First-principles data

PW6B95-D3(BJ)//ωB97X-D3(BJ) gives the prereaction complex for the ligand exchange WF6(g) + AlH(CH3)2(g) → WHF5(g) + Al(CH3)2F(g) (spin-zero state) (remark: not checked against measurements) an enthalpy at 298 K relative to the separated reactants of -18.4 kJ/mol. DFT (LDA) gives a parallel-oriented MoSe2 bilayer during a lateral shift of its top layer from AbA BcB to AbA CaC stacking (0.5 GPa out-of-plane compression, bottom-to-top site notation, anions capitalized) (remark: not checked against measurements) a lattice constant (fixed at the lone layer's) of 3.244 Å, a change in the electrostatic potential step (vacuum above minus below) of 154.9 mV, a switchable 2D polarization (half the magnitude of the change in the vertical dipole per area) of 0.686 pC/m, a sliding barrier of 24.53 meV per unit cell, a sliding barrier per area of 2.691 meV/Å² and a peak interlayer shear stress of 733 MPa. DFT-r2SCAN predicts that F_O in low-density a-InGaZnO4 (5.24 g/cm³) (original O-site coordination: Ga, Zn and In at 1.83, 1.98 and 2.05 Å, respectively) (remark: a learned potential made the glass; not checked against measurements; one site in one model) has a reaction energy of filling the O vacancy (negative if favourable) (from ½F2, charge 0 when empty and +1 when filled, Fermi level at the conduction band minimum) of -4.06 eV and a reaction energy of filling the O vacancy (negative if favourable) (from ½F2, charge +2 when empty and +1 when filled, Fermi level at the conduction band minimum) of -4.63 eV. DFT-HSE06 predicts that a missing N atom in sinoite (disilicon dinitride oxide) (overall spin moment 0 μB when the defect charge is +3, 1 μB when it is +2) (remark: the same atoms are lower as another defect; one charge is never the lowest (negative U); one vibration describes it poorly; such barriers missed their lab check, and real ones can be far lower) has a Marcus capture barrier (electron capture at charge +3) of 1.06 eV, a classical capture barrier from the configuration-coordinate curves (hole capture at charge +2) of 0.31 eV and a Marcus capture barrier (hole capture at charge +2) of 0.26 eV. DFT-HSE06 gives interstitial N in zinc-blende CdS [F-43m] (remark: a lower state may be missing; this method missed its lab check) a transition level above valence band (+1/0) of 1.42 eV and a transition level below conduction band (+1/0) of 0.69 eV. DFT-HSE06 predicts that B on C's site next to N on C's site in 3C-SiC [F-43m] (in its lowest form at each charge) (remark: not checked against measurements) has a transition level above valence band (+1/0) of 0.30 eV, a pressure coefficient of the transition level's height above the valence band (+1/0) of 2 meV/GPa and a pressure coefficient of the transition level's depth below the conduction band (+1/0) of -5 meV/GPa. DFT-HSE06 gives interstitial Si in In4AsP3 [P-43m] (an ordered alloy) (remark: the guest may have taken a host atom's site; this charge state isn't settled) a distance from the Si atom to its nearest neighbour, P (charge +4) of 2.28 Å. ωB97M-V/SMD//B3LYP-D4 with 12 explicit outer waters predicts that aqueous [Al(C2H6O7P2)(H2O)5]⁺ (octahedral, singlet, ligand bound by 1 phosphoryl O, protonated at alcohol O and phosphoryl O ×2; ligand, in any protonation state: 1-hydroxyethane-1,1-diphosphonate) has a total intrinsic atomic orbital charge on the outer waters of 0.52 e. r2SCAN + Landauer transport predicts that Co at the Σ11 (113)[1-10] symmetric tilt grain boundary in fcc Cu (substituting for Cu, 3.14 solute atoms per nm²) (remark: this method missed its lab check on pure metals' clean boundaries; the solute hardly binds there; the solute's site lies off the boundary plane; the functionals differ widely on the added resistance; what a magnetic solute adds depends strongly on the functional; may not be converged) has a specific resistance added to the clean boundary's of 0.061 fΩ m², a specific resistance of 0.126 fΩ m², a mean electron reflection probability of 12.5 % and a Landauer conductance per area of 0.9925 ×10¹⁵ S/m². r2SCAN+rVV10 gives the reaction EtOH → OEt* + H* (by O-H scission, opening one of the surface's Si-N bonds; EtOH = ethanol) on amorphous Si3N4 with 4.3 NH2 and 4.3 NH per nm² (1.16 nm² cell) (remark: not checked against measurements; its edge-sharing tetrahedra may be unusually reactive; one patch of a glass that a learned potential made; the slab has a lower form) a reaction energy (from the separated reactants to the adsorbed products, with the surface annealed) of -1.10 eV. HSE06 on r2SCAN geometries predicts that an In atom (bonded to 5 O; 3.97 Å from the defect) at an O vacancy holding one H (charge -1; as H on metal; the missing O was bonded to 3 In; nearest metals In at 1.7 Å, In at 2.1 Å, In at 2.3 Å, Ga at 3.0 Å and Zn at 3.1 Å) in amorphous multicomponent oxide with In, Ga and Zn cations in a mole ratio of 4:2:3 (remark: such values missed their lab check, which had only other elements; a learned potential made the glass; it may ionize in a larger cell; metals trap two of the electrons, and in HSE06 such forms are almost never as stable as charge +1) has a quadrupole coupling C_Q of ¹¹⁵In of -277 MHz. r2SCAN with semicore states gives an In atom (bonded to 5 O at 2.03 to 2.24 Å) in amorphous In-Ga-Zn oxide (In:Ga:Zn = 1:2:1) (defect-free, quenched sample 3) (remark: such values missed their lab check, which had only other elements; a learned potential made the glass) a quadrupole coupling C_Q of ¹¹⁵In of 209 MHz. r2SCAN+rVV10 gives a near-interface N dangling bond back-bonded to three Ga atoms in Al2O3/GaN(0001) (1.1 Å into the GaN from interface 2, the N face, (000-1), of GaN against Al2O3, total charge 0, reaction: N• + H2 → N-H + H) (remark: one path at one site in one model; the released atom ends up bonded, not free; not checked against measurements) an energy of the final state relative to the neutral dangling bond alone and H2 in the gas of -0.29 eV and a reaction energy from separated reactants to separated products of -0.17 eV. DFT-r2SCAN predicts that an In atom (bonded to 6 O; 3.00 Å from the defect) at interstitial H (charge -1; as a hydroxyl; nearest metals In at 2.4 Å, Zn at 2.5 Å, Zn at 2.6 Å, Zn at 2.8 Å and Zn at 2.9 Å) in a-In-Zn-O (cation ratio In:Zn = 1:3) (remark: such values missed their lab check, which had only other elements; a learned potential made the glass; it may ionize in a larger cell; metals trap two of the electrons, and in HSE06 such forms are almost never as stable as charge +1; includes a lasting rearrangement of the glass) has a quadrupole coupling C_Q of ¹¹⁵In of 172 MHz and a field-gradient asymmetry η of 0.22. PBEsol on HSE06 geometries gives a Fe-for-Zr substitution in monoclinic zirconium oxide (charge -1, spin 5/2, about C1 symmetry, nucleus: Zr with 7 O at 2.03 to 2.31 Å, 3.83 Å from the atom with the most spin) a net spin on the atom (in its Voronoi cell) of 0.016 electrons. r2SCAN+rVV10 on rescaled rev-vdW-DF2 geometries gives Cu_Mo defect at a depth of 0.1 Å in Mo/Si-terminated tetragonal MoSi2(110) (remark: the same calculation in rev-vdW-DF2 missed its lab check on pure metals) a substitution energy (Cu taken from solid Cu, Mo returned to solid Mo) of 0.50 eV and a segregation energy (from the like site 4.6 Å deep, negative if this site is favored) of -2.99 eV.